Calculated properties

Within HSE, m-HfO2 (space group P21/c) with substitutional La at 6.25% and Y at 6.25% of cation sites plus charge-compensating vacancies at 3.12% of O sites (stress-free, one quasi-random Hf28La2Y2O62 cell) (remark: not checked against measurements) is found to have a shortest edge of the pseudocubic cell of 5.173 Å, a middle edge of the pseudocubic cell of 5.220 Å and a longest edge of the pseudocubic cell of 5.331 Å. La-doped, O-deficient tetragonal HfO2 (P42/nmc) with La on 6.25% of cation sites and compensating vacancies on 1.56% of O sites (clamped to the polar phase's (001) plane at -2% biaxial strain, in its own lowest orientation, one quasi-random Hf30La2O63 cell) was studied in LDA (remark: not checked against measurements; the tetragonal cell is distorted, and is tetragonal only on average), where its shortest edge of the pseudocubic cell equals 4.903 Å, its middle edge of the pseudocubic cell equals 5.107 Å and its longest edge of the pseudocubic cell equals 5.169 Å. tetragonal (P42/nmc) ZrO2 with Y on 12.5% of the cation sites and Mo on 6.25% of the cation sites (stress-free, one quasi-random Zr26Y4Mo2O64 cell) was studied in LDA (remark: not checked against measurements), where its shortest edge of the pseudocubic cell equals 5.058 Å, its middle edge of the pseudocubic cell equals 5.085 Å and its longest edge of the pseudocubic cell equals 5.121 Å. Within r2SCAN+rVV10, the non-polar Pbcn phase of HfO2 with 25% of the cations replaced by Ti (stress-free, one quasi-random Hf24Ti8O64 cell) (remark: not checked against measurements) is found to have a shortest edge of the pseudocubic cell of 4.820 Å, a middle edge of the pseudocubic cell of 5.118 Å and a longest edge of the pseudocubic cell of 5.657 Å. tetragonal HfO2:Si (P42/nmc, Si at 9.38% of cations) (stress-free, one quasi-random Hf29Si3O64 cell) was studied in GGA-PBEsol (remark: not checked against measurements; the tetragonal cell is distorted, and is tetragonal only on average), where its shortest edge of the pseudocubic cell equals 5.009 Å, its middle edge of the pseudocubic cell equals 5.018 Å and its longest edge of the pseudocubic cell equals 5.210 Å. Within GGA-PBEsol, monoclinic P21/c ZrO2 doped with 6.25% Ge on the cation sites (clamped to the polar phase's (001) plane at +3% biaxial strain, in its own lowest orientation, one quasi-random Zr30Ge2O64 cell) (remark: not checked against measurements) is found to have a shortest edge of the pseudocubic cell of 5.077 Å, a middle edge of the pseudocubic cell of 5.184 Å and a longest edge of the pseudocubic cell of 5.437 Å. ZrO2:Ba (3.12 cat%) in the monoclinic P21/c phase with compensating V_O on 1.56% of sites (clamped to the polar phase's (001) plane at -2% biaxial strain, in its own lowest orientation, one quasi-random Zr31BaO63 cell) was studied in GGA-PBEsol (remark: not checked against measurements), where its shortest edge of the pseudocubic cell equals 4.951 Å, its middle edge of the pseudocubic cell equals 5.170 Å and its longest edge of the pseudocubic cell equals 5.375 Å. Within LDA, Be-doped, O-deficient tetragonal Hf0.5Zr0.5O2 (P42/nmc) with Be on 3.12% of cation sites and compensating vacancies on 1.56% of O sites (clamped to the polar phase's (111) plane at 0% biaxial strain, in its own lowest orientation, one quasi-random Zr16Hf15BeO63 cell) (remark: not checked against measurements) is found to have a shortest edge of the pseudocubic cell of 5.027 Å, a middle edge of the pseudocubic cell of 5.039 Å and a longest edge of the pseudocubic cell of 5.085 Å. tetragonal (P42/nmc) Hf0.5Zr0.5O2 with uncompensated O vacancies on 3.12% of the O sites (clamped to the polar phase's (111) plane at +2% biaxial strain, in its own lowest orientation, one quasi-random Hf16Zr16O62 cell) was studied in LDA (remark: not checked against measurements; the tetragonal cell is distorted, and is tetragonal only on average), where its shortest edge of the pseudocubic cell equals 5.039 Å, its middle edge of the pseudocubic cell equals 5.051 Å and its longest edge of the pseudocubic cell equals 5.151 Å. 6.25 cat.% Y-doped tetragonal HfO2 (P42/nmc) with 1.56% compensating plus 3.12% uncompensated vacancies on the O sites (stress-free, one quasi-random Hf30Y2O61 cell) was studied in HSE (remark: not checked against measurements; the tetragonal cell is distorted, and is tetragonal only on average), where its shortest edge of the pseudocubic cell equals 5.077 Å, its middle edge of the pseudocubic cell equals 5.079 Å and its longest edge of the pseudocubic cell equals 5.166 Å. Al-doped, O-deficient tetragonal Hf0.75Zr0.25O2 (P42/nmc) with Al on 12.5% of cation sites and compensating vacancies on 3.12% of O sites (stress-free, one quasi-random Hf21Zr7Al4O62 cell) was studied in LDA (remark: not checked against measurements; the tetragonal cell is distorted, and is tetragonal only on average), where its shortest edge of the pseudocubic cell equals 4.996 Å, its middle edge of the pseudocubic cell equals 4.999 Å and its longest edge of the pseudocubic cell equals 5.101 Å. tetragonal (P42/nmc) ZrO2 with Ni on 3.12% of the cation sites and compensating vacancies on 1.56% of the O sites (stress-free, one quasi-random Zr31NiO63 cell) was studied in LDA (remark: not checked against measurements), where its shortest edge of the pseudocubic cell equals 5.026 Å, its middle edge of the pseudocubic cell equals 5.026 Å and its longest edge of the pseudocubic cell equals 5.092 Å. antipolar Pbca Hf0.5Zr0.5O2 with a cation-site Sn fraction of 6.25% and an uncompensated O-site vacancy fraction of 1.56% (stress-free, one quasi-random Hf15Zr15Sn2O63 cell) was studied in r²SCAN (remark: not checked against measurements), where its shortest edge of the pseudocubic cell equals 5.018 Å, its middle edge of the pseudocubic cell equals 5.092 Å and its longest edge of the pseudocubic cell equals 5.255 Å. Within r²SCAN, tetragonal (P42/nmc) HfO2 co-doped with 6.25 at.% Sc and 6.25 at.% Nb (cation basis) (stress-free, one quasi-random Hf28Sc2Nb2O64 cell) (remark: not checked against measurements) is found to have a shortest edge of the pseudocubic cell of 5.059 Å, a middle edge of the pseudocubic cell of 5.065 Å and a longest edge of the pseudocubic cell of 5.211 Å. Hf0.5Zr0.5O2:Sc (Pca2₁, 6.25% cation-site substitution, 1.56% of O sites vacant for charge balance) (clamped to the polar phase's (001) plane at +1% biaxial strain, in its own lowest orientation, one quasi-random Hf15Zr15Sc2O63 cell) was studied in GGA-PBEsol (remark: not checked against measurements), where its shortest edge of the pseudocubic cell equals 5.008 Å, its middle edge of the pseudocubic cell equals 5.084 Å and its longest edge of the pseudocubic cell equals 5.285 Å. Within r²SCAN, HfO2:Sc (6.25 cat%) in the monoclinic P21/c phase with compensating V_O on 1.56% of sites (clamped to the polar phase's (001) plane at -1% biaxial strain, in its own lowest orientation, one quasi-random Hf30Sc2O63 cell) (remark: not checked against measurements) is found to have a shortest edge of the pseudocubic cell of 4.980 Å, a middle edge of the pseudocubic cell of 5.188 Å and a longest edge of the pseudocubic cell of 5.319 Å. polar orthorhombic (Pca21) ZrO2 with Y on 6.25% of the cation sites and compensating vacancies on 1.56% of the O sites (clamped to the polar phase's (001) plane at -3% biaxial strain, in its own lowest orientation, one quasi-random Zr30Y2O63 cell) was studied in GGA-PBEsol (remark: not checked against measurements), where its shortest edge of the pseudocubic cell equals 4.914 Å, its middle edge of the pseudocubic cell equals 5.107 Å and its longest edge of the pseudocubic cell equals 5.330 Å. Within LDA, tetragonal HfO2:Ti (P42/nmc, Ti at 3.12% of cations) (stress-free, one quasi-random Hf31TiO64 cell) (remark: not checked against measurements) is found to have a shortest edge of the pseudocubic cell of 5.000 Å, a middle edge of the pseudocubic cell of 5.000 Å and a longest edge of the pseudocubic cell of 5.098 Å. Within r2SCAN+rVV10, HfO2:Sr (3.12 cat%) in the monoclinic P21/c phase with compensating V_O on 1.56% of sites (clamped to the polar phase's (001) plane at 0% biaxial strain, in its own lowest orientation, one quasi-random Hf31SrO63 cell) (remark: not checked against measurements) is found to have a shortest edge of the pseudocubic cell of 5.022 Å, a middle edge of the pseudocubic cell of 5.243 Å and a longest edge of the pseudocubic cell of 5.259 Å. Hf0.5Zr0.5O2:Al (Pca2₁, 6.25% cation-site substitution, 1.56% of O sites vacant for charge balance) (clamped to the polar phase's (111) plane at +3% biaxial strain, in its own lowest orientation, one quasi-random Hf15Zr15Al2O63 cell) was studied in GGA-PBEsol (remark: not checked against measurements; the best-oriented polar phase is strongly distorted), where its shortest edge of the pseudocubic cell equals 5.075 Å, its middle edge of the pseudocubic cell equals 5.116 Å and its longest edge of the pseudocubic cell equals 5.234 Å. Sm-doped, O-deficient tetragonal HfO2 (P42/nmc) with Sm on 18.8% of cation sites and compensating vacancies on 4.69% of O sites (stress-free, one quasi-random Hf26Sm6O61 cell) was studied in GGA-PBEsol (remark: not checked against measurements; the tetragonal cell is distorted, and is tetragonal only on average; nearer to cubic than to tetragonal), where its shortest edge of the pseudocubic cell equals 5.136 Å, its middle edge of the pseudocubic cell equals 5.137 Å and its longest edge of the pseudocubic cell equals 5.141 Å. Within GGA-PBEsol, nickel-doped Hf0.5Zr0.5O2, antipolar orthorhombic phase (Pbca), 6.25% of cation sites doped, 3.12% of oxygen sites vacant as compensation (stress-free, one quasi-random Hf15Zr15Ni2O62 cell) (remark: not checked against measurements) is found to have a shortest edge of the pseudocubic cell of 4.997 Å, a middle edge of the pseudocubic cell of 5.073 Å and a longest edge of the pseudocubic cell of 5.212 Å. Within r²SCAN, the antipolar Pbca phase of HfO2 with 6.25% Ce substitution on the cation sublattice (clamped to the polar phase's (111) plane at +1% biaxial strain, in its own lowest orientation, one quasi-random Hf30Ce2O64 cell) (remark: not checked against measurements) is found to have a shortest edge of the pseudocubic cell of 5.069 Å, a middle edge of the pseudocubic cell of 5.106 Å and a longest edge of the pseudocubic cell of 5.273 Å. Within r2SCAN+rVV10, m-ZrO2 (space group P21/c) with substitutional Gd at 12.5% and Ti at 6.25% of cation sites plus charge-compensating vacancies at 3.12% of O sites (stress-free, one quasi-random Zr26Gd4Ti2O62 cell) (remark: not checked against measurements) is found to have a shortest edge of the pseudocubic cell of 5.171 Å, a middle edge of the pseudocubic cell of 5.256 Å and a longest edge of the pseudocubic cell of 5.281 Å. monoclinic P21/c HfO2 doped with 12.5% Si on the cation sites (stress-free, one quasi-random Hf28Si4O64 cell) was studied in r²SCAN (remark: not checked against measurements; the monoclinic phase is strongly distorted), where its shortest edge of the pseudocubic cell equals 5.054 Å, its middle edge of the pseudocubic cell equals 5.079 Å and its longest edge of the pseudocubic cell equals 5.337 Å. La-doped, O-deficient tetragonal Hf0.5Zr0.5O2 (P42/nmc) with La on 6.25% of cation sites and compensating vacancies on 1.56% of O sites (clamped to the polar phase's (001) plane at -1% biaxial strain, in its own lowest orientation, one quasi-random Hf15Zr15La2O63 cell) was studied in LDA (remark: not checked against measurements), where its shortest edge of the pseudocubic cell equals 4.972 Å, its middle edge of the pseudocubic cell equals 5.076 Å and its longest edge of the pseudocubic cell equals 5.173 Å. non-polar orthorhombic (Pbcn) HfO2 with Mg on 3.12% of the cation sites and compensating vacancies on 1.56% of the O sites (clamped to the polar phase's (001) plane at 0% biaxial strain, in its own lowest orientation, one quasi-random Hf31MgO63 cell) was studied in GGA-PBEsol (remark: not checked against measurements), where its shortest edge of the pseudocubic cell equals 5.015 Å, its middle edge of the pseudocubic cell equals 5.221 Å and its longest edge of the pseudocubic cell equals 5.594 Å. barium-doped HfO2, antipolar orthorhombic phase (Pbca), 3.12% of cation sites doped, 1.56% of oxygen sites vacant as compensation (clamped to the polar phase's (001) plane at +3% biaxial strain, in its own lowest orientation, one quasi-random Hf31BaO63 cell) was studied in r²SCAN (remark: not checked against measurements), where its shortest edge of the pseudocubic cell equals 4.908 Å, its middle edge of the pseudocubic cell equals 5.184 Å and its longest edge of the pseudocubic cell equals 5.427 Å. antipolar orthorhombic (Pbca) HfO2 with Al on 12.5% of the cation sites and compensating vacancies on 3.12% of the O sites, with the dopants filling adjacent cation planes in turn, normal to the polar phase's c axis (stress-free, Hf28Al4O62 cell) was studied in r²SCAN (remark: not checked against measurements), where its shortest edge of the pseudocubic cell equals 4.976 Å, its middle edge of the pseudocubic cell equals 5.018 Å and its longest edge of the pseudocubic cell equals 5.186 Å. tetragonal (P42/nmc) Hf0.5Zr0.5O2 co-doped with 12.5 at.% La and 12.5 at.% Nb (cation basis) (stress-free, one quasi-random Hf12Zr12La4Nb4O64 cell) was studied in r2SCAN+rVV10 (remark: not checked against measurements), where its shortest edge of the pseudocubic cell equals 5.148 Å, its middle edge of the pseudocubic cell equals 5.155 Å and its longest edge of the pseudocubic cell equals 5.233 Å. antipolar orthorhombic (Pbca) HfO2 with Nb on 12.5% of the cation sites and N on 6.25% of the anion sites (stress-free, one quasi-random Hf28Nb4O60N4 cell) was studied in LDA (remark: not checked against measurements), where its shortest edge of the pseudocubic cell equals 4.931 Å, its middle edge of the pseudocubic cell equals 4.993 Å and its longest edge of the pseudocubic cell equals 5.168 Å. Within LDA, t-phase HfO2 (P42/nmc) with 75 cation % Zr filled layer by layer into adjacent cation planes stacked along [100] of the polar phase (stress-free, Zr24Hf8O64 cell) is found to have a shortest edge of the pseudocubic cell of 5.024 Å, a middle edge of the pseudocubic cell of 5.024 Å and a longest edge of the pseudocubic cell of 5.109 Å.